Formula; Space group; Functional; Remark; Atomic volume [Å^3/atom]
Si5Ge4Sn; Imm2; PET-OMat-S (machine-learned potential); -; 23.1
LiZn2SbSe4; I-42m; PBEsol; -; 25.2
In₂LaTlCl₆; R3; r2SCAN; doubtful: it relaxed to a cell whose proportions differ from the given one's by over 8%; 33.6
GaAg₂BSe₄; Ama2; SevenNet-0 (machine-learned potential); -; 22.7
AlSc₄SeS₂; P2/m; SevenNet-l3i5 (machine-learned potential); -; 19.7
SnHfSe4; P-42c; PBEsol; -; 30.0
GeBi2S2Te2; Pmm2; PET-OMat-S (machine-learned potential); -; 32.3
In₅Ag₃; Cm; PBEsol; -; 21.6
Cu₂Mg₂CsAs₃; Pmmm; r2SCAN; -; 23.4
Sn₄AgPt₂; R3̄m; r2SCAN; -; 22.3
Ag₂Ba₃Sb₄; C2/m; HISS+SOC; -; 33.4
Pd₉MoTa₂; P4/mmm; EAM (force field); -; 15.6